Computed values

Within r²SCAN, a Ga atom (neighbours O at 1.80, 1.83, 1.86 and 1.87 Å; nearest metal Ga at 3.04 Å; 3.36 Å from the defect) at an O vacancy holding one H (charge 0; as H on metal; the missing O was bonded to 2 Ga and 1 Zn; nearest metals Ga at 1.6 Å, Zn at 2.1 Å, Ga at 2.8 Å, Ga at 3.1 Å and Ga at 3.2 Å) in amorphous Ga-Zn oxide (Ga:Zn = 5:1) (remark: a learned potential made the glass; this form is never the stable one in HSE06) is found to have a N_s↑ − N_s↓ in the atom's PAW sphere of 0.006 electrons, an α minus β p-electron population in the atom's PAW sphere of 0.005 electrons and a local d spin magnetization in the PAW sphere of 0.001 electrons. Within LAK on r2SCAN geometries, a Zn atom (neighbours O at 1.86, 1.95 and 2.10 Å; H at 1.69 Å; nearest metal Zn at 2.70 Å; 1.69 Å from the defect) at an O vacancy holding one H (charge 0; as H on metal; the missing O was bonded to 1 In and 3 Zn; nearest metals Zn at 1.9 Å, Zn at 2.1 Å, Zn at 2.3 Å, In at 2.5 Å and Ga at 3.7 Å) in amorphous InGaZnO4 cooled from the melt at 270 K/ps (remark: a learned potential made the glass; the structure isn't a minimum in HSE06; this form is never the stable one in HSE06) is found to have a N_s↑ − N_s↓ in the atom's PAW sphere of 0.004 electrons, an α minus β p-electron population in the atom's PAW sphere of 0.005 electrons and a local d spin magnetization in the PAW sphere of 0.002 electrons.